Calculated properties

When B-site Ru in zinc-blende BP (net charge +1 e) is calculated with PBEsol (partly with r²SCAN force constants) + T-matrix (remark: not checked against measurements; from a small supercell, whose images affect the defect strongly), the frequency of the lowest phonon-scattering resonance, sharp or broad, determined from scattering phase shifts is 3.7 THz.